First-principles data

r2SCANh predicts that Al2InN3 in Cmc2_1, no. 36 has a net magnetic moment of 0.0 μB/atom. r2SCAN predicts that Al3PtY4 in Pmm2, no. 25 (remark: the magnetic order is undecided) has a net magnetic moment of 0.1 μB/atom. r2SCAN predicts that Cu2ZnSiTe3S in P1 has a net magnetic moment of 0.0 μB/atom. r2SCAN predicts that Heusler Zn2AuAg has a net magnetic moment of 0.0 μB/atom. HSE06 gives PbSi3O8 in P3221 a net magnetic moment of 0.0 μB/atom. r2SCAN+rVV10 predicts that AgMg3Se4 in Pm-3m has a net magnetic moment of 0.0 μB/atom. r2SCAN+rVV10 predicts that YAgSb in F-43m has a net magnetic moment of 0.0 μB/atom. r2SCAN+rVV10 gives Cd3Te2S in Cmc21 a net magnetic moment of 0.0 μB/atom. r2SCAN+rVV10 predicts that ZnHgCa2S4 in I-42m, no. 121 has a net magnetic moment of 0.0 μB/atom. r2SCAN+rVV10 gives AgBiP2Se6 in R-3 a net magnetic moment of 0.0 μB/atom. r2SCAN predicts that BiCuPdS3 in P212121 has a net magnetic moment of 0.0 μB/atom. r2SCAN predicts that Zr5Sb3N in P6_3/mcm, no. 193 has a net magnetic moment of 0.0 μB/atom. r2SCAN+rVV10 predicts that Ti2CaO5 in Pbam, no. 55 has a net magnetic moment of 0.0 μB/atom. r2SCAN+rVV10 gives G-phase Ni16Sc6Ge7 (remark: the magnetic order is undecided) a net magnetic moment of 0.0 μB/atom. r2SCAN gives Ir3ScB2 in P6/mmm, no. 191 (remark: the magnetic order is undecided) a net magnetic moment of 0.0 μB/atom. r2SCAN gives Zn3Co2Ti3 in R-3m, no. 166 (remark: the magnetic order is undecided) a net magnetic moment of 0.0 μB/atom. HSE06 predicts that CaO2 (calcium peroxide) in I4/mmm, no. 139 has a net magnetic moment of 0.0 μB/atom. r2SCAN+rVV10 predicts that CrV5 in Cmmm, no. 65 has a net magnetic moment of 0.2 μB/atom. r2SCAN+rVV10 gives SrW4O12 in Im-3m a net magnetic moment of 0.0 μB/atom. r2SCAN predicts that Mo5VB4 in P4/m, no. 83 has a net magnetic moment of 0.0 μB/atom. r2SCAN predicts that TiMnCa2O6 in P2_1/c, no. 14 has a net magnetic moment of 0.0 μB/atom. r2SCAN predicts that ZrCu4Te4 in P-43m, no. 215 has a net magnetic moment of 0.0 μB/atom. PBEsol gives La3LiSe4 in Pm-3m, no. 221 a net magnetic moment of 0.0 μB/atom. r2SCAN predicts that DyRbO2 in R-3m, no. 166 (remark: 4f moments left out) has a net magnetic moment of 0.0 μB/atom.